Calculated properties

HISS run on Cu_i near the a-Al2O3/a-InGaZn4O7 interface, distance to interface 1 = 1.8 Å, in a-Al2O3, CN(O) = 4 at q = +3, CN(O) = 4 at q = +1 (remark: one site in one model; not converged with the cell's size; the same calculation in HSE06 missed its lab check) finished: effective correlation energy U_eff at charge state +2 = 2.17 eV
TASK run on Si on C's site near the interface of SiO2 on the polar faces of 4H-SiC (model 3), 0.7 Å into the 4H-SiC from interface 1, the Si face, (0001), of 4H-SiC against SiO2, at a site bonded to 4 Si (remark: one site in one model; the same calculation in HSE06 missed its lab check) finished: effective correlation energy U_eff at charge state +1 = 0.52 eV
DFT-HSE06 run on interstitial O near the interface of SiO2 on Si(110), 1.7 Å into the Si from interface 1, bonded to 2 Si at charge 0, bonded to 2 Si at charge -2 (remark: one site in one model; its rebonding leaves an atom further out short of a bond; the defect moves or rebonds away from this site; its depth differs with its charge; this method missed its lab check) finished: effective correlation energy U_eff at charge state -1 = -2.97 eV
HISS run on Hf_Si near the HfO2/Si(001) interface, 1.3 Å into the Si from interface 2, the lower (001) face of Si against HfO2, at a site bonded to 4 Si (remark: one site in one model; includes a wider rearrangement of the stack; its depth differs with its charge) finished: effective correlation energy U_eff at charge state 0 = 1.24 eV
DFT-HSE06 run on a Si vacancy near the interface of Si2N2O on Si(001), 2.3 Å into the Si from interface 1, at a site bonded to 4 Si (remark: one site in one model; a nearby site is lower; a lower state of another sort isn't counted; includes a wider rearrangement of the stack; not converged with the cell's size; this method missed its lab check) finished: effective correlation energy U_eff at charge state +1 = 0.57 eV, effective correlation energy U_eff at charge state -1 = -0.46 eV
TASK run on interstitial H near the interface of pseudomorphic Ge on Si(001), 6.8 Å into Si, measured from interface 1, 2 Si bonds (q = +1), 1 Si bonds (q = -1) (remark: one site in one model; the same calculation in HSE06 missed its lab check) finished: effective correlation energy U_eff at charge state 0 = -0.17 eV
DFT-HSE06 run on a Ga vacancy near the interface of Al2SiO5 on GaN(0001), 6.1 Å into the GaN from interface 1, the Ga face, (0001), of GaN against Al2SiO5, at a site bonded to 4 N (remark: one site in one model; the defect moves or rebonds away from this site; not converged with the cell's size; an unsure charge correction; this method missed its lab check) finished: effective correlation energy U_eff at charge state +3 = 0.65 eV
HSE06 (relaxed in HSE06) run on self-trapped holes (a peroxide at charge +2) in amorphous In-Zn oxide (In:Zn = 5:1), within a few Å of an O site at EV, original In–O bond distances 2.16/2.16/2.25/2.49 Å (remark: a learned potential made the glass; not checked against measurements, and a related check on crystals missed; one site in one model) finished: effective correlation energy U = -0.50 eV
HISS run on Ga_As centre near the interface of Al2O3-capped In0.5Ga0.5As(110), 9.1 Å into the In0.5Ga0.5As from interface 2, the lower (110) face of In0.5Ga0.5As against Al2O3, site bonded to 2 Ga + 2 In (remark: one site in one model; the same calculation in HSE06 missed its lab check) finished: effective correlation energy U_eff at charge state +1 = 0.22 eV, effective correlation energy U_eff at charge state 0 = 0.47 eV, effective correlation energy U_eff at charge state -1 = 0.26 eV
TASK run on missing arsenic atom near the interface of In0.5Ga0.5As coherently grown on InP(001), depth in In0.5Ga0.5As = 6.6 Å relative to interface 1, first-shell neighbours 2×Ga, 2×In (remark: one site in one model; not converged with the cell's size; the same calculation in HSE06 missed its lab check) finished: effective correlation energy U_eff at charge state 0 = 0.00 eV, effective correlation energy U_eff at charge state -1 = 0.43 eV
DFT-HSE06 run on Al on Si's site near the interface of SiO2 on the polar faces of Al0.25Ga0.75N, 1.7 Å into the amorphous SiO2 from interface 1, the metal face, (0001), of Al0.25Ga0.75N against SiO2, at a site bonded to 4 O (remark: one site in one model; involves a charge at which the stack's own anions bond to each other; this method missed its lab check) finished: effective correlation energy U_eff at charge state 0 = 0.30 eV
HISS run on interstitial carbon close to the interface of Al2O3 with the (0001) face of 4H-SiC, 4.0 Å deep in amorphous Al2O3, counted from interface 2 (C face (000-1) of 4H-SiC), coordinated by 1 Al and 2 O at charge +2, by 5 Al at charge -4 (remark: one site in one model; includes a wider rearrangement of the stack; the defect moves or rebonds away from this site; not converged with the cell's size; its depth differs with its charge; the same calculation in HSE06 missed its lab check) finished: effective correlation energy U_eff at charge state -3 = 0.82 eV
DFT-r2SCAN run on O_i near the a-SiO2/a-InGaZnO4 interface, a-InGaZnO4, 4.7 Å from interface 1, neighbours 1 Ga + 1 In + 1 O at q = +2, 2 Ga + 2 In at q = -2 (remark: one site in one model; includes a wider rearrangement of the stack; the defect moves or rebonds away from this site; not converged with the cell's size; its depth differs with its charge; the same calculation in HSE06 missed its lab check) finished: effective correlation energy U_eff at charge state 0 = 1.21 eV
DFT-HSE06 run on N on O's site near the interface of amorphous HfO2 on amorphous InGa3Zn2O8, 1.5 Å into the amorphous InGa3Zn2O8 from interface 1, at a site bonded to 2 Ga + 1 Hf (remark: one site in one model; includes a wider rearrangement of the stack; not converged with the cell's size; this method missed its lab check) finished: effective correlation energy U_eff at charge state 0 = -1.42 eV
DFT-HSE06 run on vacant O site near the boundary between HfO2 and GaN(0001), interface 1 between GaN (Ga face, (0001)) and amorphous HfO2, 0.8 Å into the HfO2, mixed site with 1 Ga and 2 Hf neighbours (remark: one site in one model; includes a wider rearrangement of the stack; not converged with the cell's size; this method missed its lab check) finished: effective correlation energy U_eff at charge state 0 = 2.38 eV, effective correlation energy U_eff at charge state -1 = -0.15 eV
HISS run on H_i near the a-La2O3/a-SiO2 interface, amorphous La2O3 layer, 4.0 Å away from interface 1, bonded to 1 oxygen when the charge is +2 and to 2 lanthanum when it is -1 (remark: one site in one model; the H stays a proton, with its electrons on the stack's own atoms; not converged with the cell's size; a charge may be bound only by the small cell; its depth differs with its charge; the same calculation in HSE06 missed its lab check) finished: effective correlation energy U_eff at charge state +1 = 3.54 eV